DFT results

Q: What does HSE give for a vacant oxygen site near the boundary between (11-20)-oriented ZnO and its amorphous Al<sub>2</sub>O<sub>3</sub> overlayer (0.5 Å into the ZnO from interface 1, at a site bonded to 1 Al + 3 Zn) (remark: one site in one model; this method missed its lab check)?
A: The isotropic Zn-67 hyperfine coupling of the atom with the most spin (charge state +1) is 199.7 MHz.